[DFT (r2SCAN)] SnInMg2Ba8 (I4/mmm): volume = 49.0 A^3/atom
[PET-OMat-S (machine-learned potential)] Ga2In2Ca(100) (I4/mmm), thickness t = 9.1 Å: surface energy γ = 0.44 J m⁻²
[r2SCAN0] CaBa8Se3Te6 (P31m): calculated band gap = 3.20 eV
[DFT (r2SCAN)] RhFe7 (R-3m): cell length a = 8.173 angstrom, unit-cell parameter c = 10.12 angstrom
[DFT (r2SCAN)] fluorite-type CoSi2 (Fm-3m): Hill-averaged Poisson ratio = 0.311, longitudinal wave velocity of the polycrystalline aggregate = 7.860 km s⁻¹, v_t (polycrystal) = 4.117 km s⁻¹, θ_D from elastic constants = 590.8 K; vs experimental value: Debye temperature 520 K (calorimetric, low-temperature specific heat)
[hybrid DFT (HSE06)] Ca2CdBi2 (Cmc21), (100) surface, 9.5 Å film: ionization potential = 4.16 eV
[SG4] SnAl3Sr2 (R-3m), Sr-site Na, 1-in-8 replacement: DOS near E_F (about ±0.4 eV) = 0.428 states/eV per atom
[DFT (LDA)] Ca2AlBiO6 (P21/c), (010) surface, 8.4 Å film: ionization potential = 6.24 eV
[PET-MAD-S 1.6 (machine-learned potential)] GaAl4NP4 (Imm2): E_form = -0.68 eV/atom
[HSE12s] ordered Sr0.5Ca0.5AuZn(11-20) (P-3m1), thickness t = 4.5 Å: calculated band gap = 0.00 eV
[DFT-PBEsol] MgSiPAs (I212121), Te substituting for As, 1 in 10: substitution energy = 1.00 eV
[TASK] Mg3S2Se(010) (Immm), thickness t = 5.3 Å: CBM depth below vacuum = 0.63 eV